| formula | space group | system | theory | remark | quadrupole coupling eQVzz/h of ⁷³Ge [MHz] | net spin on the atom (in its Voronoi cell) [electrons] |
|---|---|---|---|---|---|---|
| rutile GeO2 | P42/mnm | Y on Ge's site, charge 0, spin 1/2, about Cs symmetry, nucleus: Ge with 6 O at 1.88 to 1.91 Å, 4.28 Å from the atom with the most spin, mean of 2 alike | DD-PBE0 on HSE06 geometries | - | 16.3 | 0.000 |
| monoclinic ZrO2 | - | Nb on the Zr site adjacent to Ge on the Zr site (NbZr–GeZr), charge 0, spin 1/2, about C1 symmetry, nucleus: Ge with 3 O at 1.84 to 1.86 Å, part of the defect and with the most spin | r2SCAN on HSE06 geometries | this charge is never the stable one | 30.8 | 0.470 |
| sapphire (Al2O3) | - | Hf on the Al site adjacent to Ge on the Al site (HfAl–GeAl), charge -1, spin 1/2, about C3 symmetry, nucleus: Ge with 3 O at 2.01 Å, part of the defect and with the most spin | PBEsol on HSE06 geometries | - | 124 | 0.415 |